[r²SCAN+SOC] Ga3Zn7 (P-1), neutral antisite Ga on the Zn sublattice (Ga_{Zn}) (site 3 of 4), supercell of 30 atoms: DOS near EF (about ±0.4 eV) = 0.252 states/eV per atom